Simulation summary

1. surface reaction CH3CH2OH* → CH3CHOH* + H* over Mo(110) in the presence of 2.3 adsorbed acac groups per nm², 1.75 nm² cell, acac: acetylacetonate: harmonic transition-state theory on optB88-vdW//rev-vdW-DF2 (remark: the same calculation in rev-vdW-DF2 missed its lab check on clean surfaces' barriers; the layer has a lower arrangement that the search missed; any barrier to entering the layer is left out) log10 γ (reaction probability per gas-phase collision with the surface, no blocking by the layer, 300 °C) -5.9
2. reaction Ti(N(CH3)2)2Cl2* → Ti(N(CH3)2)2Cl* + Cl* on Al-terminated Al3Ti(110) precovered with 7.1 CH3 per nm², A = 1.4 nm²: harmonic transition-state theory on RPBE//rev-vdW-DF2 (remark: the layer has a lower arrangement that the search missed; the layer rearranges into a higher form than its reference, and a lower one may exist; the search may have missed a lower arrangement of the layer; the layer is metastable; any barrier to entering the layer is left out; only an estimate, as no saddle converged; may be too fast, as any rise to the separated fragments isn't counted) log10 γ (reaction probability per gas-phase collision with the surface, no blocking by the layer, 300 °C) -23.9
3. *(CH3)2NNH2 → *CH3N(CH2)NH2 + *H on Ru(0001) predosed with fluorine to 11.8 atoms nm⁻², A = 1.02 nm²: harmonic transition-state theory on rev-vdW-DF2 (remark: this method missed its lab check on clean surfaces' barriers; the barrier may be too high, as the path starts above the reactants' lowest state; any barrier to entering the layer is left out; may be too fast, as any rise to the separated fragments isn't counted) log10 γ (reaction probability per gas-phase collision with the surface, no blocking by the layer, 300 °C) 0.0
4. the reaction AlH(CH3)2* → AlH(CH3)* + CH3* on Al-terminated Al3Ta(110) precovered with 7.2 Br per nm², 1.4 nm² cell: harmonic transition-state theory on r²SCAN+rVV10//rev-vdW-DF2 (remark: the same calculation in rev-vdW-DF2 missed its lab check on clean surfaces' barriers; the layer has a lower arrangement that the search missed; the surface itself rearranges; counts from the reactant's rearranged layer; the top may be too high, as its layer is in a higher form than the reactant's; may include a further rebuilding of the surface; any barrier to entering the layer is left out) log10 γ (reaction probability per gas-phase collision with the surface, no blocking by the layer, 300 °C) -0.1
5. *RhCl(CO)2 → *Rh(CO)2 + *Cl on Rh(211) predosed with boron to 10.3 atoms nm⁻², A = 1.07 nm²: harmonic transition-state theory on r²SCAN+rVV10//rev-vdW-DF2 (remark: the same calculation in rev-vdW-DF2 missed its lab check on clean surfaces' barriers; the slab's lower magnetic state isn't used; may be too fast, as any rise to the separated fragments isn't counted) log10 of the reactive sticking probability at 300 °C 0.0
6. the reaction Ir(CH2CHCH2)3* → Ir(CH2CHCH2)2* + CH2CHCH2* on Ir(211) precovered with 5.5 H per nm², 1.82 nm² cell: harmonic transition-state theory on r²SCAN+rVV10//rev-vdW-DF2 (remark: the same calculation in rev-vdW-DF2 missed its lab check on clean surfaces' barriers; any barrier to entering the layer is left out; may be too fast, as any rise to the separated fragments isn't counted) log10 γ (reaction probability per gas-phase collision with the surface, no blocking by the layer, 300 °C) 0.0
7. surface reaction Si3H8(ad) → SiH3SiHSiH3(ad) + H(ad) on the Si termination of tetragonal WSi2(112) in the presence of preadsorbed Si (14.5 atoms per nm²), A = 1.24 nm²: harmonic transition-state theory on RPBE//rev-vdW-DF2 (remark: the surface itself rearranges; the layer rearranges into a lower form than its reference; the search may have missed a lower arrangement of the layer) log10 of the reactive sticking probability at 300 °C -9.4
8. decomposition of NbCl5* to NbCl4* + Cl* over silicon-terminated NbSi2(10-12) with preadsorbed niobium (16.9 atoms/nm²), A = 1.53 nm²: harmonic transition-state theory on rev-vdW-DF2 (remark: this method missed its lab check on clean surfaces' barriers; the surface itself rearranges; counts from the reactant's rearranged layer; the top may be too high, as its layer is in a higher form than the reactant's; the layer is metastable; only an estimate, as no saddle converged; may be too fast, as any rise to the separated fragments isn't counted) log10 of the reactive sticking probability at 300 °C 0.0
9. the reaction RhCl(CO)2* → RhCl(CO)* + CO* on Si-terminated MnP-type RhSi(011) (axes b < a < c) precovered with 20.2 Rh per nm², 1.58 nm² cell: harmonic transition-state theory on RPBE//rev-vdW-DF2 (remark: the surface itself rearranges; may be too fast, as any rise to the separated fragments isn't counted) log10 of the reactive sticking probability at 300 °C 0.0
10. SiH4* dissociating to SiH3* + H* on Ni/Si-terminated NiSi(111) at 1.3 iPr-amd/nm², 1.54 nm² cell, iPr-amd: N,N'-diisopropylacetamidinate: harmonic transition-state theory on RPBE//rev-vdW-DF2 (remark: any barrier to entering the layer is left out; no saddle was found on the path) log10 γ (reaction probability per gas-phase collision with the surface, no blocking by the layer, 300 °C) -12.2
11. reaction Co(tmeda)Cl2* → Co(tmeda)Cl* + Cl* on Si-terminated CoSi2(111) precovered with 6.1 Co per nm², 1.49 nm² cell, tmeda: tetramethylethylenediamine: harmonic transition-state theory on rev-vdW-DF2 (remark: this method missed its lab check on clean surfaces' barriers; the saddle has no imaginary mode on a rigid slab; may be too fast, as any rise to the separated fragments isn't counted) log10 of the reactive sticking probability at 300 °C 0.0
12. reaction Ti(CH3)2Cp2* → Ti(CH3)Cp2* + CH3* on Si-terminated C54-TiSi2(111) precovered with 5.5 I per nm², A = 1.82 nm²: harmonic transition-state theory on optB88-vdW//rev-vdW-DF2 (remark: the same calculation in rev-vdW-DF2 missed its lab check on clean surfaces' barriers; any barrier to entering the layer is left out; no saddle, and the path may rise further; may be too fast, as any rise to the separated fragments isn't counted) log10 γ (reaction probability per gas-phase collision with the surface, no blocking by the layer, 300 °C) -1.1